DFT results

amorphous Si3N4 with 4.3 NH2 and 4.3 NH per nm², bis(ethylcyclopentadienyl)ruthenium adsorbed on a full inhibitor layer of methanesulfonic acid (bound by MeSO3H + NH2* → CH3SO3* + NH3; 3.4 per nm²), less one molecule per cell,, 1.16 nm² cell by r2SCAN+rVV10 (remark: one patch of a glass that a learned potential made; the slab has a lower form) -> shortest distance from the molecule's C to the surface's H 2.33 Å, height of the precursor's Ru above the undisturbed layer's top heavy atom 1.1 Å, net Bader charge of the adsorbed molecule 0.04 e